First-principles data

| Crystal | System | Functional | Remark | Segregation energy ΔE_seg from a bulk Mo substitutional site (negative if bound) [eV] |
|---|---|---|---|---|
| Ir at the Σ3 (111)[1-10] symmetric tilt grain boundary in bcc Mo | substituting for Mo 1.9 Å from the boundary plane, one solute atom per 0.69 nm² | r2SCAN | this method missed its lab check | -0.57 |
| Pt-segregated Mo(110)/TiN(001) coincidence interface | solute on an Mo site 3.3 Å from the interface, one per 0.84 nm², 12:10 cell match, 26.2° rotation, TiN strain -1.9% and -4.1% | r2SCAN | not checked against measurements; an idealized interface, with no sites tried inside the TiN | -0.78 |